{"formula": "gold monoiodide", "sg": "No. 154", "xc": "DFT-r2SCAN", "E_form [eV per atom]": -0.02, "lab value": "AuI (P42/ncm): formation enthalpy = 0.84 kJ/mol (298 K)"}